DFT results

r2SCAN-L predicts that tetragonal ordered HfIn$_{0.5}$Ga$_{0.5}$ [P4/mmm, No. 123] has an average volume per atom of 19.7 Å³ per atom.